Calculated properties

scandium hafnium nitride (ScHf₄N₅) (C2/m), substitutional P impurity at the N site (site 1 of 3), 1 in 15 / HSE06 / density of states within about 0.4 eV of the Fermi level: 0.232 states/eV per atom